{"compound": "Ca2Ge3O8", "space_group": "C2/m", "system": "conduction electrons", "method": "r²SCAN + SOC", "thermoelectric power at room temperature and a carrier density of 1e+18 cm⁻³ [μV K⁻¹]": -375, "thermoelectric power at room temperature and a carrier density of 1e+19 cm⁻³ [μV K⁻¹]": -187, "thermoelectric power at room temperature and a carrier density of 1e+20 cm⁻³ [μV K⁻¹]": -56}